Simulation summary

formula & space group & system & functional & result \\
\hline
ordered As$_2$Se$_{1.5}$Te$_{1.5}$ & Cm & -3% biaxial strain in the (100) plane & rVV10 & lowest q = 0 optical phonon frequency ν$_{opt}$ (minus sign if imaginary) 33.54 cm-1 \\
Sc2TiNbGe2 & P-4m2 & - & MACE-MPA-0 (machine-learned potential) & lowest q = 0 optical phonon frequency ν$_{opt}$ (minus sign if imaginary) 106.6 cm-1 \\
Ga$_3$Ge$_2$O$_{14}$SbSr$_3$ & P321 & - & r2SCAN meta-GGA & lowest q = 0 optical phonon frequency ν$_{opt}$ (minus sign if imaginary) 49.03 cm-1 \\
Ge$_2$MoSi$_2$Ti & Amm2 & - & r2SCAN meta-GGA & lowest q = 0 optical phonon frequency ν$_{opt}$ (minus sign if imaginary) 136.9 cm-1 \\
WPt2S6 & C2/m & - & r2SCAN+rVV10 & lowest q = 0 optical phonon frequency ν$_{opt}$ (minus sign if imaginary) -116.6 cm-1 \\
intermetallic SrCaAl & P4/nmm & on the lattice of SrCaZn & HSEsol & lowest q = 0 optical phonon frequency ν$_{opt}$ (minus sign if imaginary) 76.33 cm-1 \\
MgTlP (magnesium thallium phosphide) & P4/nmm & - & PET-OMAD-S (machine-learned potential) & lowest q = 0 optical phonon frequency ν$_{opt}$ (minus sign if imaginary) 46.64 cm-1 \\
intermetallic TaNbV$_3$ & Cm & at 6 GPa & DFT (PBEsol) & lowest q = 0 optical phonon frequency ν$_{opt}$ (minus sign if imaginary) 139.9 cm-1 \\
intermetallic Nb$_2$Mo$_3$ & C2/m & - & r2SCAN meta-GGA & lowest q = 0 optical phonon frequency ν$_{opt}$ (minus sign if imaginary) 148.7 cm-1 \\
FrLi$_3$S$_2$ (francium lithium sulfide) & P-3m1 & +2% biaxial strain in the (10-10) plane, other dimensions held & DFT (PBEsol) & lowest q = 0 optical phonon frequency ν$_{opt}$ (minus sign if imaginary) -54.86 cm-1; orientationally averaged electronic relative permittivity ε$_r$,∞ 2.995; static refractive index n(0) averaged over directions 1.731 \\
Pd$_3$S$_3$Se$_2$Te & P3m1 & - & r2SCAN+D3(BJ) & lowest q = 0 optical phonon frequency ν$_{opt}$ (minus sign if imaginary) 36.44 cm-1 \\
HfO$_8$SiZr$_2$ & I-42m & at 10 GPa & r2SCAN meta-GGA & lowest q = 0 optical phonon frequency ν$_{opt}$ (minus sign if imaginary) 138.3 cm-1; orientationally averaged electronic relative permittivity ε$_r$,∞ 4.515; static refractive index n(0) averaged over directions 2.125; birefringence Δn (n$_e$ − n$_o$) -0.069 \\
intermetallic Y$_2$PtIn & P4/mmm & - & DFT (PBEsol) & lowest q = 0 optical phonon frequency ν$_{opt}$ (minus sign if imaginary) 72.01 cm-1 \\
Bi$_2$S$_2$Te & C2/m & - & rev-vdW-DF2 & lowest q = 0 optical phonon frequency ν$_{opt}$ (minus sign if imaginary) 46.46 cm-1 \\
BaPdZn2 & R-3m & +3.6% biaxial strain in the (0001) plane, other dimensions held & optB88-vdW & lowest q = 0 optical phonon frequency ν$_{opt}$ (minus sign if imaginary) 50.23 cm-1 \\
ordered ZnS$_{0.5}$Te$_{0.5}$ & R3m & - & DFT (PBEsol) & lowest q = 0 optical phonon frequency ν$_{opt}$ (minus sign if imaginary) 35.05 cm-1 \\